First-principles data

rVV10 gives the Mn-Fe-Co-Pd compound MnFe₂Co₄Pd₂ (P3m1, No. 156) a density of states within about 0.2 eV of the Fermi level of 1.314 states/eV per atom, a spin polarisation near the Fermi level of -34.55 % and a largest spin moment on one atom of 2.571 μB.
DFT (PBEsol) predicts that the Ba-Cu-Ag-In compound BaCuAg₂In (I4mm, No. 107) has a density of states within about 0.2 eV of the Fermi level of 0.462 states/eV per atom.
hybrid DFT (HSE06) gives mercury cobalt sulfide (HgCoS₂) (R3̄m, No. 166) a density of states within about 0.2 eV of the Fermi level of 0.451 states/eV per atom and a mean Fermi velocity of 5.109 10⁵ m/s.
DFT (PBEsol) gives the Cu-Ag-Sn compound Cu₄Ag₃Sn₃ (P3m1, No. 156) (under biaxial strain of -4.5% in the (0001) plane) a density of states within about 0.2 eV of the Fermi level of 0.368 states/eV per atom, an energy relative to the unstrained cell of 25.34 meV/atom and a mean in-plane stress, positive in tension of -5.058 GPa.
PBEsol+SOC gives barium ruthenium zinc oxide (Ba₂RuZnO₆) (Fm3̄m, No. 225) (remark: not the ground state) a density of states within about 0.2 eV of the Fermi level of 0.525 states/eV per atom, a largest spin moment on one atom of 1.184 μB and a largest orbital moment on one atom, in size of 0.058 μB.
r2SCAN+rVV10 predicts that the Ni-Pt-Zn compound NiPt₅Zn₄ (P4/mmm, No. 123) has a density of states within about 0.2 eV of the Fermi level of 0.402 states/eV per atom, a spin polarisation near the Fermi level of -41.67 %, a largest spin moment on one atom of 1.026 μB and an orbital moment of the most magnetic element of 0.061 μB.
PBEsol+SOC gives SnZrSe₂Te₂ (P2/m, No. 10) a density of states within about 0.2 eV of the Fermi level of 0.429 states/eV per atom.
MVS gives scandium iron aluminum carbide (Sc₂FeAlC) (P4/mmm, No. 123) a density of states within about 0.2 eV of the Fermi level of 0.512 states/eV per atom.
DFT (PBEsol) predicts that Al₂Ga₂N₃P (Cm, No. 8) (under uniaxial strain of +1% in the [001] direction) has a density of states within about 0.2 eV of the Fermi level of 0.039 states/eV per atom, an energy relative to the unstrained cell of 0.770 meV/atom and a uniaxial stress, positive in tension of 1.894 GPa.
LDA (VWN) gives CaLiGa3 (I-4m2) (-4.5% uniaxial strain along [100]) a density of states within about 0.2 eV of the Fermi level of 0.361 states/eV per atom.
WC predicts that the Co-Ni-Ga compound Co₂NiGa (P4/mmm, No. 123) (cell parameters taken from Pt₂NiGa) has a density of states within about 0.2 eV of the Fermi level of 1.663 states/eV per atom, a mean Fermi velocity of 1.390 10⁵ m/s, a spin polarisation near the Fermi level of -82.74 % and a largest spin moment on one atom of 1.483 μB.
WC predicts that hafnium nickel germanide (HfNiGe₂) (Pmn2₁, No. 31) (under biaxial strain of +1.5% in the (100) plane) has a density of states within about 0.2 eV of the Fermi level of 0.420 states/eV per atom.